Computed values

Q: What does optB86b-vdW give for Rh2Pt (R32)?
A: The electronic DOS in a window of about ±0.2 eV centered on the Fermi energy is 1.983 states/eV per atom.